| crystal | symmetry | system | functional | remark | net magnetization [μB per atom] |
|---|---|---|---|---|---|
| Gd4BiSbN4 | P4/mmm | on the lattice of Gd4BiSbO4 | HSE06 | - | 2.47 |
| Mn2Pd5Si | Pbam | - | r2SCAN | not the ground state | 1.22 |
| WCo2Ni | I-4m2 | - | PBEsol | - | 0.24 |
| V3Zn | Pm-3m, No. 221 | at the lattice parameters of V3Ag | PBEsol | - | 0.23 |
| Ba2RuFeO6 | Fm-3m, No. 225 | - | HSE06 | - | 0.80 |
| CuAlF5 | Immm | - | TM | - | 0.14 |
| K2MnS2 | Ibam, No. 72 | - | PBEsol+U | - | 1.00 |
| Mn4Sb2AsP | P-3m1, No. 164 | - | r2SCAN | - | 1.58 |